Calculated properties

| compound | space group | system | method | result |
|---|---|---|---|---|
| orthorhombic lithium orthogermanate (110) surface | Cmcm | Li-terminated, with 2 Li beneath | r2SCAN | surface energy σ 0.63 J/m^2 |
| LaPdSb2 | P4/nmm | neutral Pd vacancy, Pd-rich | r2SCAN+rVV10 | formation enthalpy 0.93 eV |
| V0.25In1.75O3 | R-3c | random-alloy phase | r2SCAN+U | volume per atom 12.4 A^3/atom |
| tetragonal Mg4VO5 (310) surface | I4/m | Mg4VO5-terminated, with Mg4VO5 beneath, from the bulk band edges | r2SCAN+U | E_vac − E_CBM -0.15 eV |
| ThCr2Si2-type BaCo2As2 (101) surface | - | As-terminated, with Co beneath | r2SCAN | perpendicular relaxation of the outermost arsenic atoms away from the slab's central plane 0.08 angstrom |
| monoclinic titanium trisulphide (001) surface | P21/m | terminated by 2 S, with Ti beneath, from the bulk band edges | HSE06 | ionization potential 5.83 eV |
| Pb0.5In0.5Te | Fm-3m | random-alloy phase | r2SCAN+rVV10 | E_mix 29.0 meV/atom; regular-solution coefficient of the mixing energy 0.232 eV per shared site; crystal density 7.51 g/cm³; relative volume of mixing ΔV_mix/V_Vegard 0.2 % |
| orthorhombic Na2TiCl4 (011) surface | Pbam | NaCl-terminated, with Cl beneath, from the bulk band edges | HSE06 | E_vac − E_CBM 1.67 eV |
| triclinic Mn3Fe4V6O24 (01-1) surface | P-1 | O-terminated, with a half-occupied layer of Mn2O2 and VO2 beneath, from the bulk band edges | r2SCAN+U | ionization potential 6.59 eV |
| triclinic MnMo2F12 (011) surface | P-1 | F-terminated, with F and F beneath | r2SCAN+U+rVV10 | occupied surface-state energy referenced to the valence band top 0.57 eV; mean of the two principal surface stresses (tension positive) 0.2 N/m |
| schreibersite (triiron phosphide) | - | neutral Fe monovacancy, 8g (0.01, 0.14, 0.25), iron-rich growth | r2SCAN | formation enthalpy 0.84 eV |
| triclinic disodium dichromate (011) surface | P-1 | terminated by a half-occupied layer of O, with O, Cr, a half-occupied layer of O and Na2CrO3 beneath | r2SCAN | perpendicular relaxation of the outermost oxygen atoms away from the slab's central plane -0.04 angstrom |